Computed values

Sn4SSe2Te (Pmmm, No. 47), shear strain of +2.25% between the [001] and [010] directions; r²SCAN; mean distance to the nearest neighbour: 2.960 Å; shortest distance from S to its first shell of neighbours: 2.892 Å; longest distance from S to its first shell of neighbours: 3.048 Å